First-principles data

Crystal & Symmetry & Functional & Mean atomic volume [Å^3/atom] \\
\hline
trigonal GdInI & P$\bar{3}$m1 & r²SCAN+rVV10 & 33.3 \\